Simulation summary

Formula, Space group, Case, Functional, Remark, Result
gas-phase reaction SiH3(NiPr2) + HF → SiH3F + HNiPr2, -, -, transition-state theory on CCSD(T)//PBE0-D3(BJ), not checked against measurements; the barrier from the reactants' complex may be much higher, common logarithm of the pseudo-unimolecular rate constant in s⁻¹ at 200 °C with the co-reactant at 100 Pa -0.1; common logarithm of the pseudo-unimolecular rate constant in s⁻¹ at 300 °C with the co-reactant at 100 Pa 0.2; common logarithm of the pseudo-unimolecular rate constant in s⁻¹ at 400 °C with the co-reactant at 100 Pa 0.5
ZrN, Fm-3m, Na migration by the interstitial mechanism, RPBE on r²SCAN geometries, not checked against measurements, "barrier to long-range 3D migration 1.13 eV; solution energy at the highest saddle point, relative to bulk Na 9.90 eV"
the gas-phase dissociation benzotriazole⁺ → C6H4N3 (SMILES c1ccc2c(c1)[N]N=N2) + H⁺, -, -, ωB97M-V//ωB97X-D3(BJ), not checked against measurements, dissociation energy D_0 9.14 eV
"indium zinc oxide (amorphous, 1 In per 2 Zn)", -, "Zn atom (bonded to 4 O at 1.97 to 2.07 Å), pristine structure from quench run 1", r²SCAN with semicore states, such values missed their lab check; a learned potential made the glass, zinc-67 quadrupolar coupling C_Q -17.7 MHz
gas-phase ion-pair formation e⁻ + Ta(NtBu)(NEt2)3 → Ta(NEt2)3⁺ + NtBu⁻ + e⁻, -, -, ωB97M-V//ωB97X-D3(BJ), not checked against measurements, thermodynamic threshold energy at 0 K 10.64 eV
adsorbed SiH3Cl on clean anatase-TiO2(101), -, "coverage 0.86 per nm², reacted: split into SiH3 (on O) and Cl (on Ti), 1 Si-Cl bond opened", RPBE-D3//r²SCAN+rVV10, not checked against measurements; other products may be lower, "adsorption energy with surface reaction, referenced to the gas-phase molecule (exothermic negative) -0.92 eV"
CH2NH2* dissociation into CH2* + NH2* on the silicon-terminated (210) surface of HfSi (b < c < a setting), -, -, optB88-vdW//rev-vdW-DF2, not checked against measurements, ΔrE for separately adsorbed species -0.79 eV
CNH2 adsorbed on the Ni(111) surface, -, -, optB88-vdW//rev-vdW-DF2, the same calculation in rev-vdW-DF2 missed its lab check, "formation energy E_f with respect to gaseous CH4, NH3 and H2 0.94 eV"
"gallium zinc oxide (amorphous, 5 Ga per 1 Zn)", -, "Ga atom (with a share of the trapped electrons; neighbours O at 1.84, 1.87 and 1.87 Å; nearest metal Ga at 2.44 Å; 1.49 Å from the defect) at an O vacancy (charge 0; the missing O was bonded to 3 Ga; nearest metals Ga at 1.5 Å, Ga at 1.6 Å, Ga at 2.2 Å, Ga at 3.4 Å and Ga at 3.7 Å)", DFT (r2SCAN), such values missed their lab check; a learned potential made the glass, ⁷¹Ga quadrupole coupling C_Q (eQV_zz/h) 13.4 MHz; EFG tensor asymmetry 0.55
Mo_Ni at the Σ3 (111)[1-10] STGB in CsCl-type NiAl, -, one solute per 0.57 nm² of boundary area, DFT (r2SCAN), not checked against measurements, "segregation energy at the most stable site, relative to a substitutional site in bulk NiAl (negative = favorable segregation) -0.39 eV"
isolated Xe⁰–Hg⁰ atom pair, -, "lowest electronic state found, relative to the separated-atom limit", scalar-relativistic PBE0, not checked against measurements, interaction energy ΔE_int at 2.6 Å 1.430 eV; interaction energy ΔE_int at 2.8 Å 0.794 eV; interaction energy ΔE_int at 3 Å 0.432 eV; interaction energy ΔE_int at 3.25 Å 0.193 eV; interaction energy ΔE_int at 3.5 Å 0.078 eV; interaction energy ΔE_int at 3.75 Å 0.026 eV
isolated V⁰–Ge⁰ atom pair, -, "head-on approach along the lowest potential curve found, at the stated c.m. energy", scalar-relativistic r²SCAN, not checked against measurements, minimum interatomic separation R_min in a collision at 300 eV 0.759 angstrom; minimum interatomic separation R_min in a collision at 1000 eV 0.532 angstrom; minimum interatomic separation R_min in a collision at 3000 eV 0.3739 angstrom
gas-phase dissociation VO(OMe)2 → V(OMe)2 + O, -, -, CCSD(T)//ωB97X-D3(BJ), not checked against measurements; some of this molecule's thresholds have a large triples correction, BDE(0 K) 6.28 eV
diamond cubic Si, Fd-3m, Na on Si's site, r²SCAN with HSE06 band edges, -, maximum stable charge state 1 e; lower end of the stable charge-state range -1 e
gas-phase reaction Nb(OEt)5 + HF → NbF(OEt)4 + EtOH, -, -, CCSD(T)//PBE0-D3(BJ), not checked against measurements, enthalpy change of the reaction at 298 K -33.0 kJ/mol
amorphous HfO2 with 6.7 OH per nm², -, "surface Hf atom (bonded to 6 O, and to N of the adsorbate; 3.2 Å below the adsorbate-free surface's top heavy atom) beside intact adsorbed SiMe2(NMe2)2, coverage 0.84 per nm²", HSE06 ΔSCF on r²SCAN+rVV10 geometries, "its lab check passed, but had no case like this; one small patch, and a learned potential made the glass; its calibration, in a metal, may not carry over; less sure for a transition metal in a compound", Hf 4f7/2 XPS binding energy referred to the vacuum level of the surface before adsorption and calibrated to a single measured peak 20.79 eV